First-principles data

formula, space group, theory, remark, ΔHf [eV/atom]
Ge₁₁Sn, "P3m1, no. 156", r2SCAN+D3(BJ), -, 0.03
ZrCo₆Si₆ (zirconium cobalt silicide), "P6/mmm, no. 191", BLYP, -, -0.34
PbHgSe₂ (lead mercury selenide), "P6̄m2, no. 187", r2SCAN meta-GGA, doubtful: it includes the strain energy of another functional's geometry, -0.24
Al3PAs2, Cm, GGA-PBEsol, -, -0.48
WCo₃GeSi₃, "R3, no. 146", GGA-PBEsol, -, -0.35
YBO₃, "R3̄c, no. 167", GGA-PBE, -, -2.24
Ru-Ni-Ga compound RuNiGa₂, "P4/mmm, no. 123", revPBE, -, -0.32
V₃NbC₄ (vanadium niobium carbide), "Cmmm, no. 65", r2SCAN+rVV10, doubtful: it includes the strain energy of another functional's geometry, -0.59
Cr₂PtSe₂Te₄, "P3m1, no. 156", optB88-vdW, doubtful: it includes the strain energy of another functional's geometry, -0.26
K₂TaNbS₆ (potassium tantalum niobium sulfide), "Pmm2, no. 25", SevenNet-0 (machine-learned potential), doubtful: it relaxed to a cell whose proportions differ from the given one's by over 8%, -1.04
Sb₂MnFeO₆, "R3, no. 146", GGA-PBE, not the ground state; doubtful: it includes the strain energy of another functional's geometry, -1.36
Fe5CoPtCu, P4/mmm, r2SCAN meta-GGA, doubtful: it includes the strain energy of another functional's geometry, -0.05